DFT results

B3LYP-D4/C-PCM gives the HF-aided attack of water that breaks the Ge–Ge bond of the Ge cluster model Ge(GeH3)(OH)2-GeH3 in the aqueous phase (3 additional explicit water molecules, 1 M etchant, direct pathway without adduct formation) (remark: this method missed its lab check; ωB97M-V's barriers for Ge and SiGe are far above those from measured etch rates) a G(top) − G(bottom) at 25 °C for the two points that set the ωB97M-V barrier of 144.2 kJ mol⁻¹.
scalar-relativistic r2SCAN predicts that a neutral Zr atom interacting with a neutral Os atom in vacuum (lowest state identified, atoms colliding head-on, vs. initial relative kinetic energy) (remark: not checked against measurements) has a distance of closest approach r_0 at E = 300 eV of 0.942 Å, a distance of closest approach r_0 at E = 1000 eV of 0.711 Å and a distance of closest approach r_0 at E = 3000 eV of 0.522 Å.
r2SCAN predicts that an Al_Ti center in Ti5Si3 (pentatitanium trisilicide) (P63/mcm) (most stable of the symmetry-inequivalent sites) (remark: not checked against measurements) has an E_sol(Al), μ_Al = E_bulk(Al), μ_Ti = E_bulk(Ti) of 1.23 eV.
r2SCAN+rVV10 gives atomic N adsorbed on a free monolayer of MoS2, with one top S in 16 missing (adsorbate surface density 0.72 × 10¹⁸ m⁻²) a net charge of the adsorbed species by Bader partitioning of -1.11 e, a vacuum level shift ΔE_vac due to adsorption of 0.04 eV and an absolute Hirshfeld spin moment of the adsorbate of 0.29 μB.
r2SCAN gives a Ga atom (bonded to 4 O; 3.18 Å from the defect) at interstitial H (charge +1; as a hydroxyl; nearest metals Ga at 2.2 Å, Zn at 2.4 Å, Zn at 2.5 Å, Zn at 2.6 Å and Ga at 2.7 Å) in non-crystalline Ga-Zn oxide of metal composition Ga:Zn = 1:1 (remark: such values missed their lab check; a learned potential made the glass) a C_Q(⁷¹Ga) of -15.8 MHz and an asymmetry parameter of the nuclear quadrupole interaction of 0.89.
RPBE at r2SCAN's lattice gives V_C–F_C in 4H-carborundum (4H polytype, charge +1, Cs symmetry, atom: the defect's F, with 1 Si as neighbours) an Einstein wavenumber ν̃_E in the stiffest direction with the remaining atoms held fixed of 556 cm^-1.
transition-state theory on rev-vdW-DF2//r2SCAN+rVV10 predicts that the reaction MoO2Cl2 → MoO2Cl* + Cl* at a full inhibitor layer of 3-hexyne (bound by hexyne → C6H9* + ½ H2; 3.0 per nm²) on pristine Pt(111) (10 Pa gas pressure, 1.67 nm² cell) (remark: not checked against measurements; an unconfirmed saddle; with estimated vibrations) has an Arrhenius E_a of the reaction from the adsorbed state at 400 °C of 2.26 eV, a base-10 logarithm of the unimolecular rate constant from the adsorbed state in s⁻¹ at 400 °C of -4.7, a log10 of the back-reaction rate constant in s⁻¹ at 400 °C of 9.8 and a lg(r_f / s⁻¹) per site, reverse reaction excluded, T = 400 °C of -13.3.
detailed balance with unit sticking on r2SCAN+rVV10//rev-vdW-DF2 predicts that N2 on the (0001) surface of ruthenium (remark: the same calculation in rev-vdW-DF2 missed its lab check on binding energies) has a common logarithm of the desorption rate coefficient k_des in s⁻¹ at 200 °C of 7.0, a common logarithm of the desorption rate coefficient k_des in s⁻¹ at 300 °C of 8.4 and a common logarithm of the desorption rate coefficient k_des in s⁻¹ at 400 °C of 9.3.